First-principles data

Fe2PdNiB2 (Fmm2) by revPBE (remark: doubtful: it includes the strain energy of another functional's geometry) => energy of formation -0.12 eV per atom
ordered Sn1.25Ge0.75C (P3m1) by MACE-MPA-0 (machine-learned potential) => shear modulus (Hill average) 11.91 GPa, Young's modulus (Hill average) 33.69 GPa, elastic constant C11 108.7 GPa, elastic constant C12 62.06 GPa, elastic constant C13 44.31 GPa, elastic constant C33 83.13 GPa